Calculated properties

Crystal, Space group, Method, Calculated energy band gap [eV]
TcCd16Si15N32, No. 1, HSE, 1.0
Na2SnSe2O8, No. 166, DD-r²SCANH with spin-orbit coupling, 5.4
CaZn15V16O48, P1, HSE, 2.0
GaKTe2, No. 43, HSE, 2.3
Sn5Sr3Li2, No. 127, r²SCAN, 0.0
SnCdTl2Te4, No. 121, r²SCAN+rVV10, 0.5
Zn16GeSi7O32, Cm, r²SCANh, 4.3
Tl2Ti4AsO24P5, No. 5, HSE, 4.1
Tl3LiO2, No. 12, HSE, 1.6
ScLu3S6, No. 146, r²SCAN, 2.5
WYC2, No. 62, r²SCAN, 0.0
CoLaGeN, No. 129, r²SCAN, 0.0